Calculated properties

B3LYP-D4/C-PCM with no outer waters predicts that the [Zr(NO3)(OH)3(H2O)2] species in an aqueous medium (distorted octahedral, singlet, ligand bound by 1 O; ligand, in any protonation state: nitrate) has a d(Zr–O_ligand) of 2.297 angstrom, a min. bond length (Zr-OH) of 1.977 angstrom, a longest Zr–OH bond length of 1.989 angstrom, a shortest Zr–O_w bond distance of 2.313 angstrom and a maximum Zr–O(water) bond length of 2.325 angstrom.